| Crystal | System | Method | Remark | Defect level (+1/0) above EV of 4H-SiC [eV] |
|---|---|---|---|---|
| C dangling bond (backed by three C, a C on a Si site of the top layer) with N in place of the C near the interface of SiO2 on the polar faces of 4H-SiC (model 4) | 1.1 Å into the 4H-SiC from interface 1, the Si face, (0001), of 4H-SiC against SiO2 | HISS | one site in one model; the same calculation in HSE06 missed its lab check | 1.05 |